First-principles data

Within DFT-PBEsol, monoclinic ordered GeSe0.25Te0.75 [Pm] (remark: doubtful) is found to have a lowest photon energy hν with α ≥ 10 μm⁻¹ of 0.650 eV.
monoclinic Pb2AgZnBa2 [C2/m] was studied in SevenNet-l3i5 (machine-learned potential), where its average volume per atom equals 34.5 Å^3/atom.
Within vdW-DF2, a (1 0 0)-oriented orthorhombic RhTi7 surface [Immm] (6.1 Å film) (remark: doubtful: it includes the strain energy of another functional's geometry) is found to have a specific surface energy of 1.81 J/m^2.
tetragonal NiPdCoFe [P4mm] was studied in EAM (force field), where its Hill-averaged shear modulus GH equals 54.50 GPa, its VRH Young's modulus equals 147.4 GPa, its stiffness matrix element C11 equals 240.6 GPa, its stiffness matrix element C12 equals 102.2 GPa, its stiffness matrix element C13 equals 155.2 GPa and its stiffness matrix element C33 equals 185.7 GPa.
KRhSe2 [P-3m1] was studied in DFT (LDA) (remark: doubtful: it includes the strain energy of another functional's geometry), where its E_form equals -0.75 eV per atom.
Within r2SCAN-L, Li substituting for Ru in RuB2 [Pmmn] (1 in 8) is found to have a DOS near EF (about ±0.4 eV) of 0.248 states/eV per atom.
Within DFT-PBEsol, a (11-20)-oriented rhombohedral TlLuPo2 surface [R-3m] (6.6 Å film) is found to have an ionization energy of 4.18 eV.
Within DFT-HSE06, a (1 0 0)-oriented triclinic RaI4 surface [P-1] (11.6 Å film) is found to have an ionization energy of 6.40 eV.